Simulation summary

According to GGA-PBEsol, Ba4CuAu2Zn [Cm, no. 8] has an average distance between Au and its 2 nearest neighbours of 2.867 angstrom and an average distance between Cu and its 2 nearest neighbours of 2.629 angstrom.

According to HSE06+D3, AuBO2 [C2/c, no. 15] has an average distance between Au and its 2 nearest neighbours of 2.071 angstrom.